[HLE16] monoclinic NaFeSe₂O₈ [No. 12], O-site Cl (Cl_O) (site 3 of 3), 1 in 24: cell spin magnetic moment = 14 Bohr magnetons, largest on-site spin moment = 3.951 Bohr magnetons
[HLE16] monoclinic Rb₄K₂Fe₂O₅ [No. 8], K-site Sr (Sr_K), 1 in 4 (remark: doubtful: the moment doesn't fit the electron count, so bands are partly filled on this k-mesh): cell spin magnetic moment = 7.181 Bohr magnetons, largest on-site spin moment = 3.404 Bohr magnetons
[GGA-PBEsol] tetragonal AgAl₃As₂Se₂ [No. 115], Se-site P (P_Se), 1 in 8 (remark: doubtful): cell spin magnetic moment = 0.205 Bohr magnetons, largest on-site spin moment = 0.042 Bohr magnetons
[r2SCANh] trigonal SrRuOsO₆ [No. 149], O-site S (S_O), 16.7% S: cell spin magnetic moment = 0.000 Bohr magnetons
[HSE] KOsOCl₄, K-site Cs (Cs_K) in a sheet, 1 in 4 (remark: doubtful): cell spin magnetic moment = 4 Bohr magnetons
[DFT-LDA] cubic MgO₂, Mg-site Sb (Sb_Mg), 1 in 16: cell spin magnetic moment = 1 Bohr magnetons, largest on-site spin moment = 0.089 Bohr magnetons
[r2SCAN+rVV10] ScAlO3 perovskite [Pnma], Mn substituting for Al, 1 in 8: cell spin magnetic moment = 4 Bohr magnetons, largest on-site spin moment = 3.363 Bohr magnetons
[mBJ] Rb2LiLuCl6 [Fm-3m], Se substituting for Cl, 16.7% Se: cell spin magnetic moment = 1 Bohr magnetons, largest on-site spin moment = 0.646 Bohr magnetons